Simulation summary

compound, symmetry, system, functional, result
triclinic Y2MoO12Se3, P-1, "N_O defect, Wyckoff 2i, at 0.08 0.6 0.38 in direct coordinates", r2SCAN with HSE06 band edges, emission FWHM at room temperature for electron capture in charge state 0 0.62 eV
monoclinic PdP2S6, C2, -, r2SCAN+rVV10, energy per unit area required to peel a layer from the bulk 17.1 meV/Å^2; energy of exfoliation 55 meV/atom; depth of the monolayer valence band maximum below the vacuum level 6.44 eV; depth of the monolayer conduction band minimum below the vacuum level 5.51 eV